compound  space group  system  functional  remark  result
β-Ga2O3 (C2/m) with substitutional W_Ga at a concentration of 1.6×10²¹ cm⁻³ (4.17% of Ga sites)  -  periodic supercell, dopant charge state q = 0, site next to 6 O, undoped r2SCAN cell parameters, site point group m, SOC not included  TASK on r2SCAN geometries  not checked against measurements  change in VBM energy due to doping, with the host atom cores as reference -0.033 eV; spectral weight P_Km(k) of the valence band edge state 98 %; percentage contribution of tungsten to the valence band maximum (VBM) 0.1 %; VBM exchange splitting ΔE_ex (minority − majority) 0.017 eV; doping-induced conduction band edge shift (aligned at the host cores) 0.111 eV; fraction of spectral weight preserved at the conduction band edge 92 %
hybrid organosilica glass (SiCOH) with CH2 substituted for one in four bridging oxygens (simulation cell Si32C16O48H32)  -  one CO molecule  transition-state theory on PBE0-D3(BJ) on r2SCAN+rVV10 geometries  not checked against measurements; the glass is a bond-switching model; uncertain by an order of magnitude or more; a real film may be far more permeable; in some cells the top is approximate, as no saddle converged  log10 of the permeation coefficient in mol/(m·s·Pa) (low-pressure limit, 25 °C, median of 5 cells) -24.4; log10 of the permeation coefficient in mol/(m·s·Pa) (low-pressure limit, 200 °C, median of 5 cells) -20.9; log10 of the permeation coefficient in mol/(m·s·Pa) (low-pressure limit, 400 °C, median of 5 cells) -19.1
YPtAs  P63/mmc  cell and coordinates from the r²SCAN meta-GGA  HSE06 + Boltzmann transport with a constant relaxation time  the same calculation in r2SCAN missed its lab check on Hall coefficients for a constant mean free path; so anisotropic that a polycrystal's value can lie far from the mean  ordinary Hall coefficient R_0 at 295 K in a weak field parallel to a (negative for electron-like carriers) -3.14 ×10⁻¹⁰ m³/C; 295 K low-field ordinary Hall coefficient (B along c, electrons negative, holes positive) 33.5 ×10⁻¹⁰ m³/C; orientationally averaged weak-field ordinary Hall coefficient at 295 K 9.08 ×10⁻¹⁰ m³/C
gas-phase ion-pair formation e⁻ + CF3CF=CHF → CF3CCHF⁺ (rearranged) + F⁻ + e⁻  -  parent molecule: (Z)-1,2,3,3,3-pentafluoropropene  ωB97M-V//ωB97X-D3(BJ)  not checked against measurements  thermodynamic energy threshold E_thr at 0 K 9.59 eV
an O vacancy holding one H in amorphous In-Ga oxide (In:Ga = 1:5)  -  mean over 9 sites with 1 In + 2 Ga around the site  HSE06  a learned potential made the glass; not checked against measurements; leaves out levels buried in the valence band; some of its traps are shallow in r2SCAN, and may ionise in a larger cell  occupied Kohn-Sham defect level with respect to the conduction band edge, charge -1 -1.29 eV
Ce-substituted Pca2₁ ZrO2, 12.5% of cation sites  -  film orientation (001), +2% biaxial strain, Zr28Ce4O64 simulation cell, one quasi-random structure  r2SCAN+rVV10  -  mass per unit volume 5.993 g/cm^3; ω_eff of the polar phonons 268 cm-1
isolated neutral Cs–La atom pair  -  head-on approach along the lowest potential curve found, at the stated c.m. energy  scalar-relativistic Hartree-Fock  not checked against measurements  r_min at 1 eV 2.999 Å; r_min at 3 eV 2.573 Å; r_min at 10 eV 2.155 Å; r_min at 30 eV 1.787 Å; r_min at 100 eV 1.397 Å; r_min at 300 eV 1.053 Å
Al(CH2CHCH2)I2(a) → Al(CH2CHCH2)I(a) + I(a) on IrAl(110)-Al/Ir  -  -  r2SCAN+rVV10//rev-vdW-DF2  the same calculation in rev-vdW-DF2 missed its lab check  forward activation barrier from the adsorbed reactant 0.19 eV; apparent activation energy relative to the gas-phase reactant -3.99 eV
H_i near the o-Hf0.5Zr0.5O2(100)/a-SiO2 interface  -  within amorphous SiO2, 2.7 Å off interface 2, attached to 1 O in charge state q = +1, to 1 Si and 1 Zr in charge state q = -1  HSE06  one site in one model; one charge is only metastable; its depth differs with its charge; this method missed its lab check; includes rebonding  1D configuration coordinate offset ΔQ, charge states +1/0 10.1 amu^½ Å
amorphous mixed oxide of indium, gallium and zinc in the atomic proportions 5:1:3  -  In atom (bonded to 5 O at 2.05 to 2.46 Å), defect-free quenched configuration #3  r2SCAN  such values missed their lab check, which had only other elements; a learned potential made the glass  QCC C_Q for In-115 223 MHz; quadrupolar asymmetry parameter η_Q 0.81
3-atom Ni cluster on the bare m-HfO2(-111) surface  -  minimum-energy configuration found, non-reacted with the surface  rev-vdW-DF2  the same calculation in r2SCAN+rVV10 missed its lab check  energy per atom relative to the bulk metal 1.81 eV
densified non-crystalline SiO2  -  one NH3 molecule, most favorable site in one cell, center to nearest glass atom 2.12 Å before insertion, shortest contact after insertion 1.92 Å for N–Si, no thermal motion  r2SCAN+rVV10  the glass is a bond-switching model  q_Bader(molecule) 0.04 e; bond length (maximum over the molecule's bonds) 1.022 Å; greatest distance moved by any atom of the glass 0.39 Å; distortion energy of the glass matrix 1.27 eV
amorphous InGaZnO4  -  O atom (neighbours Zn at 2.02 Å (which has 5 O), In at 2.22 Å (6 O), In at 2.24 Å (6 O), In at 2.32 Å (6 O); 2.56 Å from the defect) at interstitial H (charge -1; as H on metal; nearest metals Ga at 1.6 Å, In at 2.5 Å, In at 2.8 Å, In at 3.1 Å and Ga at 3.2 Å)  HSE06 on r2SCAN geometries  such values missed their lab check; a learned potential made the glass; usually not the lowest form at this charge  C_Q (e²qQ/h) of ¹⁷O -1.72 MHz; quadrupolar asymmetry parameter η_Q 0.77
4H-SiC with a nitrided SiO2 dielectric on its polar faces  -  Si atom (bonded to 1 H at 1.74 Å and 4 C at 1.90 to 2.00 Å; bonded to the added H; 3.1 Å into the 4H-SiC from the interface at the Si face (0001) of 4H-SiC) at interstitial H (charge -1; 2.5 Å into the 4H-SiC from the interface at the Si face (0001) of 4H-SiC) in a stack  PBEsol ΔSCF on HSE06 geometries  atoms' shifts narrowly missed their lab check; one small model of the interface; the frozen core made Si's shifts 12% too large in test molecules  Si 2p chemical shift relative to the same atom in the absence of the defect -0.57 eV; ΔE_B^initial(Si 2p) vs. the same atom without the defect -0.52 eV; final-state term of ΔE_B(Si 2p) relative to the same atom in the defect-free model -0.05 eV
N2H4 adsorbed on Ru(0001) precovered with 1.9 (Cp) per nm²  -  1.59 nm² cell  rev-vdW-DF2  this method missed its lab check on clean surfaces; the clean surface's cell may differ in width  change in E_ads with respect to the pristine surface (positive = less strongly bound) 0.45 eV
5-layer stack of WSe2 in AbA CaC AbA CaC AcA stacking  -  site order: bottom to top, uppercase = anion  rev-vdW-DF2  not checked against measurements  cell parameter a (kept at the isolated-layer value) 3.299 Å; E_b per interface 22.63 meV/Å^2; potential step (top vacuum minus bottom vacuum) 53.2 mV; out-of-plane 2D polarisation (positive upwards) 0.471 pC/m
bare, unpassivated (110) RuAl  -  C atom (bonded to 3 H and Si; one of 3 alike) of intact adsorbed SiMe3(OMe), at a coverage of 1.00/nm²  r2SCAN ΔSCF on r2SCAN+rVV10 geometries  its lab check passed, but had no case like this; at best metastable, as a reacted form is lower; the hole is probably overscreened in this small cell; a charge-transfer final state, so the main line may lie higher  C 1s core-level binding energy relative to E_F (calibrated against one experimental peak) 285.30 eV
diffusion of the pair of substitutional O and a vacancy on N sites along the Σ3 (111)[1-10] symmetric tilt grain boundary in rock-salt TiN  -  -  r2SCAN  not checked against measurements  migration barrier E_m, [1-10] direction 3.09 eV; migration barrier E_m, [11-2] direction 3.09 eV; lowest-direction migration energy relative to bulk -0.32 eV; migration barrier in the easiest direction minus the bulk's, plus the segregation energy -0.54 eV
transfer of one hydrogen atom from adsorbed CH2NH to the Mo/N-terminated β-Mo2N(001) surface to leave adsorbed CHNH  -  -  rev-vdW-DF2  -  C-H bond length in the transition state (breaking bond) 1.75 Å; ν_imag of the transition state (magnitude, slab frozen) 639 cm-1; Bader charge on the adsorbate in the transition state (net) -1.01 e; ZPE correction to E_a,fwd -0.10 eV
gaseous SnF3(OH)  -  name: trifluoro(hydroxo)tin  ωB97M-V//ωB97X-D3(BJ)  not checked against measurements  vertical ionization energy 13.16 eV; AIE 12.08 eV; EA (vertical) 1.05 eV; adiabatic electron affinity (AEA) 2.10 eV; vertical detachment energy of the anion 3.74 eV
clean Mo(110)  -  C atom (in C2H5; bonded to 2 H and C, and to 3 Mo of the surface) of reacted GaEt3 (split into C4H10Ga (on Mo) and C2H5 (on Mo)), at a coverage of 0.89/nm²  r2SCAN on r2SCAN+rVV10 geometries  other products may be lower  ground-state QTAIM charge of C -0.48 e; Bader charge on core-ionised C, counting the hole's positive charge -1.23 e; adsorbate's uptake of Bader electrons in response to core ionisation (overstates the charge transfer) 0.67
2×1-reconstructed Si0.5Ge0.5(100) surface, one H per dimer atom, after 6.5 H per square nanometre are replaced by Br  -  A = 1.23 nm² per surface cell  rev-vdW-DF2//r2SCAN+rVV10  one random arrangement of the alloy; r2SCAN+rVV10 missed its lab check on level shifts  vacuum-level shift ΔE_vac from the unmodified surface, with the slab-interior potential as reference 0.97 eV
Sc-doped polar orthorhombic (Pca2_1) Hf0.5Zr0.5O2 with Sc on 6.25% of cation sites, compensating vacancies on 1.56% and uncompensated vacancies on 3.12% of the O sites  -  fully relaxed (zero stress), one Hf15Zr15Sc2O61 SQS realization, single ferroelectric domain, Voigt axes 1 ∥ long lattice vector and 3 ∥ P counted from fluorite  HSE06  not checked against measurements  piezoelectric strain coefficient d33 -2.3 pm/V; piezoelectric strain coefficient d31 -3.3 pm/V; piezoelectric strain coefficient d32 -1.6 pm/V; piezoelectric strain coefficient d15 -3.4 pm/V; piezoelectric strain coefficient d24 6.4 pm/V; piezoelectric strain coefficient d33,f of a laterally clamped film, along c -3.68 pm/V
the gas-phase dissociative electron attachment e⁻ + SiF3(OtBu) → SiF2(OtBu) + F⁻  -  -  r2SCAN-D4//ωB97X-D3(BJ)  not checked against measurements  thermodynamic energy threshold E_thr at 0 K 3.59 eV
otherwise hydrogen-terminated Si(001) 2x1 surface  -  reaction Cl* + H* → HCl(g) (recombinative desorption) at the two atoms of one dimer (Si-Cl and C-H), lateral cell area of 2.36 nm²  ωB97M-V//r2SCAN+rVV10 with a CCSD(T) cluster correction  not checked against measurements  reaction energy with products at infinite separation 3.16 eV; ΔE_r to the adsorbed product state, prior to desorption 2.88 eV; E_des (product) 0.28 eV
a-InZnO (In:Zn = 1:3)  -  In atom (bonded to 6 O; 3.16 Å from the defect) at an O vacancy holding one H (charge -1; as H on metal; the missing O was bonded to 1 In and 3 Zn; nearest metals Zn at 1.5 Å, Zn at 2.0 Å, Zn at 2.1 Å, In at 2.1 Å and In at 3.5 Å)  r2SCAN  such values missed their lab check, which had only other elements; a learned potential made the glass; it may ionize in a larger cell; metals trap two of the electrons, and in HSE06 such forms are almost never as stable as charge +1  QCC C_Q for In-115 -339 MHz; quadrupolar asymmetry parameter η_Q 0.42
dissociation of adsorbed CH2NCH into adsorbed CH2NC and H on Ni/Si-terminated NiSi(010) (b < a < c setting)  -  -  optB88-vdW//rev-vdW-DF2  the same calculation in rev-vdW-DF2 missed its lab check  forward activation barrier from the adsorbed reactant 1.25 eV
dissociation of adsorbed Al(C2H5)3F into Al(C2H5)3* and F* on Al-terminated Al3Ti(110)  -  -  harmonic transition-state theory on optB88-vdW//rev-vdW-DF2  the same calculation in rev-vdW-DF2 missed its lab check on barriers; only an estimate, as no saddle converged; a reactant or product has no intact minimum  lg(k_fwd/s⁻¹) at 200 °C 4.9; lg(k_fwd/s⁻¹) at 300 °C 6.5; lg(k_fwd/s⁻¹) at 400 °C 7.5
Zr5Pb3Te  P63/mcm  cell and coordinates from the r²SCAN meta-GGA  HSE06 + Boltzmann transport with a constant mean free path  the same calculation in r2SCAN missed its lab check  ordinary Hall coefficient R_0 at 295 K in a weak field parallel to a (negative for electron-like carriers) 21.6 ×10⁻¹⁰ m³/C; 295 K low-field ordinary Hall coefficient (B along c, electrons negative, holes positive) -26.7 ×10⁻¹⁰ m³/C; orientationally averaged weak-field ordinary Hall coefficient at 295 K 5.47 ×10⁻¹⁰ m³/C
Re3N  P-6m2  -  PBEsol + Boltzmann transport  the same calculation in r2SCAN missed its lab check  a-axis electron mean free path at 295 K, ρλ/ρ_ph 6.58 nm; c-axis electron mean free path at 295 K, ρλ/ρ_ph 6.34 nm; electron mean free path along [100], weighted by contribution to the current, at 295 K 7.16 nm; current-weighted average electronic mean free path in the c direction at 295 K 6.61 nm
Ge–Ge bond rupture on OH⁻ attack in aqueous medium (germanium represented by the cluster GeH(OH)2–GeH3)  -  associative attack at 1 molar etchant, with 3 more water molecules included explicitly  ωB97M-V/SMD//B3LYP-D4  this method missed its lab check; the change with temperature is unreliable; ωB97M-V's barriers for Ge and SiGe are far above those from measured etch rates  ΔG‡(80 °C, largest rise from reactants or any earlier minimum) 86.3 kJ mol⁻¹; log10(k_Eyring/s⁻¹) per bond at 80 °C with 1 mol/L etchant 0.1
amorphous Ga2O3  -  O atom (neighbours Ga at 1.82 Å (which has 4 O), Ga at 1.92 Å (5 O), Ga at 1.98 Å (4 O); 2.71 Å from the defect) at an O vacancy holding one H (charge +1; as H on metal; the missing O was bonded to 3 Ga; nearest metals Ga at 1.8 Å, Ga at 2.0 Å, Ga at 2.9 Å, Ga at 3.0 Å and Ga at 3.4 Å)  HSE06 on r2SCAN geometries  such values missed their lab check; a learned potential made the glass  C_Q (e²qQ/h) of ¹⁷O 5.81 MHz; quadrupolar asymmetry parameter η_Q 0.77